Calculated properties

- bare WC(0001), ending in W, ordered monolayer of the phosphonic acid C18H39O3P (R-PO(OH)2 → RPO3H* + ½ H2, R = octadecyl), 2-molecule cell, 3.9 molecules/nm²: rev-vdW-DF2 (remark: not checked against measurements) ΔE_rxn per molecule (vs uncoated surface + gas, negative if favourable) -4.12 eV, monolayer formation energy per unit area from the uncoated surface and the gas (negative if favourable) -16.1 eV/nm², φ (uncoated substrate) 5.18 eV
- F-terminated Ge(111) with one F per top-layer Ge atom, etch step (*Ge)GeF3 + F(g) → *Ge• + GeF4(g) (F• breaking the last Ge-Ge back bond; once the site has reacted with 2 F2), 1.25 nm^2 surface supercell: HSE06-D3(BJ)//r2SCAN+rVV10 (remark: this method missed its lab check on barriers; an adsorbed atom starts beneath the surface; its electronic state is in doubt; no saddle was found; semilocal DFT tends to lower or remove radicals' barriers) largest cumulative energy rise from any state to a later one on the reaction and desorption pathway 0.37 eV
- zinc-blende ZnTe, hydrogen interstitial (H_i), μ_tot(q = 0) = 1 μB, μ_tot(q = -1) = 0 μB: hybrid DFT (HSE06) (remark: one charge is never the lowest (negative U); one vibration describes it poorly; from an extrapolated curve; such values missed their lab check) SHR in charge state 0, from the geometry of charge state -1 59
- Si(100)-(2×1), with one F on each dimer atom, surface Si atom (bonded to F and Si, and to O and Ru of the adsorbate; 0.8 Å below the adsorbate-free surface's top heavy atom) beside reacted RuO4 (split into O2Ru (on Si) and 2 × O (on Si)), coverage 0.85 per nm²: PBEsol ΔSCF on r2SCAN+rVV10 geometries (remark: its lab check passed, but had no case like this; other products may be lower) Si 2p3/2 binding energy (referenced to the vacuum level of the adsorbate-free surface, calibrated to one measured line) 107.40 eV, ΔBE(Si 2p3/2) vs. the substrate peak 1.76 eV
- amorphous In-Zn oxide (In:Zn = 5:1), 12 non-hydroxyl O atoms (those within 4 Å of the defect) at interstitial H (charge -1; as a hydroxyl; nearest metals Zn at 2.2 Å, In at 2.3 Å, In at 2.6 Å, In at 2.8 Å and In at 3.4 Å): DFT (r2SCAN) (remark: not checked against measurements; a learned potential made the glass; it may ionize in a larger cell; metals trap two of the electrons, and in HSE06 such forms are almost never as stable as charge +1; without the cell's charged background, about 0.2 eV higher per unit of positive charge) initial-state ⟨EB(defect) − EB(no defect)⟩ for the O 1s level of the same atoms -0.09 eV
- amorphous In-Ga-Zn-O (In:Ga:Zn = 2:1:1), In atom (bonded to 6 O; 3.89 Å from the defect) at an O vacancy with one H 2.6 Å away (charge -1; as H on metal; the missing O was bonded to 2 In and 2 Zn; the metals nearest to the vacant site are Zn at 1.6 Å, In at 1.9 Å, In at 2.1 Å, Zn at 2.5 Å and Zn at 3.5 Å): LAK on r2SCAN geometries (remark: such values missed their lab check, which had only other elements; a learned potential made the glass; metals trap two of the electrons, and in HSE06 such forms are almost never as stable as charge +1) ¹¹⁵In NQCC (C_Q) 243 MHz
- bare Ru(0001), band of the Pt-C stretch of CH3 bonded to Pt (mixed with the skeletal bend at C bonded to three C and Pt; skeletal bend at CH bonded to two C, Pt and Ru; one mode per cell) at the reacting site after the step Pt(MeCp)Me3 → C9H15Pt* + H* (Pt(MeCp)Me3 dissociates at a C-H bond of the ring's methyl), 1.0 nm² cell: r2SCAN+rVV10 (remark: not checked against measurements; the product may have lower forms) IR band intensity per simulation cell (electric field along the surface normal) 7.9 km/mol
- bare CoO(100), reaction Co* + 2 H(Me2amd)(g) → Co vacancy holding 2 H + Co(Me2amd)2(g) (Me2amd = N,N'-dimethylacetamidinate) at a top Co atom (originally bonded to 5 O), 1.42 nm² cell: HSE06-D3(BJ)//r2SCAN+rVV10 (remark: r2SCAN+rVV10 missed its lab check on which materials etch; a structure isn't fully relaxed; another spin state is close in energy) ΔE_rxn per atom removed (overall reaction) 1.24 eV
- solution-phase oxidation by HO2⁻ of the Si–Ge linkage in Si(OH)3–Ge(GeH3)3 (a cluster mimicking SiGe, with water as solvent), explicit solvation by 3 extra waters, 1 molar etchant, oxidation in more than one elementary step: PBE0-D3(BJ)/SMD//B3LYP-D4 (remark: this method missed its lab check; a structure keeps a stray imaginary mode; ωB97M-V's barriers for Ge and SiGe are far above those from measured etch rates) Gibbs free energy barrier at 25 °C (largest rise from the reactants or any preceding minimum) 40.2 kJ mol⁻¹, base-10 logarithm of the per-bond Eyring rate in s⁻¹ at 25 °C and an etchant concentration of 1 mol L⁻¹ 5.8
- amorphous ternary oxide containing gallium and zinc in a mole ratio of 5 to 1, Ga atom (bonded to 4 O; 3.74 Å from the defect) at interstitial H (charge -1; as H on metal; nearest metals Zn at 1.7 Å, Ga at 1.7 Å, Ga at 2.6 Å, Ga at 2.6 Å and Ga at 3.3 Å): HSE06 on r2SCAN geometries (remark: such values missed their lab check; a learned potential made the glass; usually not the lowest form at this charge) C_Q(⁷¹Ga) 32.3 MHz
- amorphous In-Ga-Zn oxide (In:Ga:Zn = 2:1:3), O atom (neighbours Zn at 2.10 Å (which has 5 O), In at 2.19 Å (5 O), In at 2.21 Å (5 O), In at 2.48 Å (6 O), In at 2.53 Å (6 O)), defect-free, quenched sample 7: HSE06 ΔSCF on r2SCAN geometries (remark: not checked against measurements; a learned potential made the glass) O 1s core-level binding energy shift relative to the O average in the defect-free film -0.09 eV
- gas-phase dissociative electron attachment e⁻ + GaH(NMe2)2 → GaH(NMe2) + NMe2⁻: CCSD(T)//ωB97X-D3(BJ) (remark: not checked against measurements) Eth (thermochemical, 0 K) 2.81 eV
- c-indium oxide, molybdenum incorporated on the indium sublattice paired with carbon incorporated on the oxygen sublattice (Mo_In–C_O), charge +3, on the In site with 6 O at 2.18 Å, atom: Mo with 1 C at 1.82 Å and 5 O at 2.02 to 2.13 Å, part of the defect: DFT (r2SCAN) QTAIM atomic charge of Mo in the ground state 2.22 e
- a C dangling bond (backed by three Si) near the interface of SiO2 on the polar faces of 4H-SiC, 0.8 Å into the 4H-SiC from interface 2, the C face, (000-1), of 4H-SiC against SiO2, total charge -1, reaction: C-H + H in a bond of the channel → bare C + H2: hybrid DFT (HSE06) (remark: one path at one site in one model; the bonds that change differ from those named; only one step of a longer route, starting from an intermediate; this method missed its lab check) ΔE_rxn 1.47 eV
- β-Si3N4 (space group P63/m), C on Si's site next to Ti on Si's site, net spin 1 μB at charge +1 and 0 μB at charge 0, in a metastable form at charge 0: HSE06 + one-dimensional multiphonon theory (remark: from an extrapolated curve; such values missed their lab check badly, and real capture can be far faster) direct multiphonon-emission cross section for valence-band hole capture at room temperature, q = 0 8.6e-15 cm², direct multiphonon-emission cross section for valence-band hole capture at 150 K, q = 0 1.2e-14 cm², direct multiphonon-emission cross section for valence-band hole capture at 450 K, q = 0 7.2e-15 cm², hole capture coefficient Cp at room temperature by direct multiphonon capture, initial charge state 0 9.9e-08 cm³/s, apparent activation energy Eσ for hole capture at charge 0, from the cross-section near 300 K -0.01 eV
- CH3CH2OH on PF3/Mo(110) at a precoverage of 3.6 PF3/nm², cell cross-section 1.12 nm^2: rev-vdW-DF2 q_ads (Bader) 0.07 e, adsorbate-induced work function change -0.45 eV, harmonic ν_max of the adsorbate 3410 cm^-1
- SiO2/GaN(1-100) interface with a nearby nitrogen vacancy, distance from interface 2 into GaN = 1.8 Å, 4 bonds to Ga: HISS (remark: one site in one model; the defect moves or rebonds away from this site; its rebonding leaves an atom further out short of a bond; not converged with the cell's size; a charge may be bound only by the small cell; the same calculation in HSE06 missed its lab check) effective correlation energy U_eff at charge state +2 -1.48 eV
- gas-phase reaction Pt(CH2CHCH2)2 + CH3SH → Pt(CH2CHCH2)(CH3S) + CH3CHCH2: transition-state theory with Eckart tunneling on r2SCAN-D4//ωB97X-D3(BJ) (remark: the same calculation in ωB97M-V missed its lab check on rates) log₁₀ of the rate coefficient in cm³ molecule⁻¹ s⁻¹ at 100 °C in the high-pressure limit -12.2, log₁₀ of the rate coefficient in cm³ molecule⁻¹ s⁻¹ at 200 °C in the high-pressure limit -12.7, log₁₀ of the rate coefficient in cm³ molecule⁻¹ s⁻¹ at 300 °C in the high-pressure limit -12.9, log₁₀ of the rate coefficient in cm³ molecule⁻¹ s⁻¹ at 400 °C in the high-pressure limit -13.1
- otherwise H-terminated diamond (111) surface, reaction H(g) + NH2* → NH* + H2(g) (abstraction by a radical) at a surface C atom, neighbouring C site occupied by H, cell area 0.88 nm²: r2SCAN+rVV10 (remark: this method missed its lab check on barriers) activation energy from the adsorbed state 0.34 eV, transition-state energy relative to the separated reactants 0.19 eV, reverse activation barrier measured from the adsorbed final state 0.56 eV, max(Ej − Ei) over all states i and later states j of the reaction path, including the desorbed state 0.34 eV
- bare Ta(110), As atom (bonded to 4 Ta of the surface) of reacted AsH3 (split into As (on Ta) and 3 × H (on Ta)), coverage 0.81 per nm²: r2SCAN on r2SCAN+rVV10 geometries (remark: other products may be lower) atoms-in-molecules (AIM) charge on As in the ground state -0.95 e, final-state partial charge on As from Bader analysis, including the charge of the core hole -0.97 e, core-hole-induced increase in the adsorbate's Bader electron count (overestimates CT) 1.02
- rock-salt magnesium oxide, gallium incorporated on the magnesium sublattice (Ga_Mg), charge 0, spin 1/2, about Oh symmetry, nucleus: Mg with 6 O at 2.10 Å, 5.95 Å from the atom with the most spin, mean of 12 alike: DD-PBE0 on HSE06 geometries (remark: this charge is never the stable one; the isotropic part lacks core polarization) ²⁵Mg isotropic hyperfine coupling constant -0.76 MHz, b(²⁵Mg) = (A∥ − a)/2 -0.02 MHz
- cubic titanium carbide (space group Fm-3m, No. 225), fluorine trapped by the carbon vacancy: DFT (r2SCAN) (remark: not checked against measurements) log10 of the vacancy concentration per host atom required to trap 50% of the F at 100 °C -50.0, log10 of the vacancy concentration per host atom required to trap 50% of the F at 400 °C -27.5, log10 of the vacancy concentration per host atom required to trap 50% of the F at 800 °C -17.0
- monoclinic HfO2 (space group P21/c), F on O's site next to Sn on Hf's site, charge 0, spin 1/2, on the O site with 3 Hf at a mean 2.08 Å, about C1 symmetry: hybrid DFT (HSE06) (remark: this charge is never the stable one) N↑ − N↓ summed over all F atoms 0.06 electrons, N↑ − N↓ summed over all Hf atoms 0.06 electrons, N↑ − N↓ summed over all O atoms 0.46 electrons, N↑ − N↓ summed over all Sn atoms 0.42 electrons
- zinc-blende Si0.5Ge0.5, iridium incorporated on the silicon sublattice (Ir_Si), chemically ordered alloy, total spin moment of 0 μ_B in the +1 charge state and 1 μ_B in the 0 charge state: DD-r2SCAN (remark: such barriers missed their lab check, and real ones can be far lower) Marcus barrier for electron capture in charge state +1 0.50 eV, classical h⁺ capture barrier (CCD curve crossing, q_initial = 0) 0.53 eV, nonradiative hole capture barrier in the Marcus approximation, charge state 0 before capture 0.36 eV